We ran r2SCAN+SOC on MoHf4 (space group #69) and found that its DOS within ~0.2 eV of EF is 1.401 states/eV per atom.
When CoSc3Hf3Sb2 (space group #189) is calculated with r2SCAN, the DOS within ~0.2 eV of EF is 1.228 states/eV per atom.
We ran LDA on CdI2-type HfTe2 (+3.6% shear, axes [11-20] and [0001]) and found that its DOS within ~0.2 eV of EF is 0.285 states/eV per atom and its avg. Fermi velocity vF is 4.252 10⁵ m/s.
We ran r2SCAN on Al4CuPt2 (space group #166) and found that its DOS within ~0.2 eV of EF is 0.299 states/eV per atom.
When Heusler SnCo2Hf is calculated with PBEsol (remark: doubtful), the DOS within ~0.2 eV of EF is 0.476 states/eV per atom and the spin polarisation near the Fermi level is -6.29 %.
When CaSrSe4 (space group #12) is calculated with PBEsol+D3(BJ), the DOS within ~0.2 eV of EF is 0.441 states/eV per atom.
When Mn2CrTiS6 (space group R3) is calculated with HSE06 (remark: not the ground state), the DOS within ~0.2 eV of EF is 0.213 states/eV per atom, the spin polarisation near the Fermi level is 100 % and the largest single-site spin moment (m_max) is 4.274 μ_B.
When Sn8Fe (space group #189) is calculated with vdW-DF2, the DOS within ~0.2 eV of EF is 0.866 states/eV per atom.